Simulation summary

compound; symmetry; case; method; remark; result
In7RuSb8; P-4m2; far pair; DFT-HSE06; doubtful; "theoretical width of the largest electronic gap close to E_F 0.440 eV; theoretical E_gap (HOMO-LUMO) 0.440 eV"
rhodium trifluoride; Fd-3m; neutral V(Rh), F-rich environment, 32 atoms per supercell; SevenNet-l3i5 (machine-learned potential); -; E_form -3.34 eV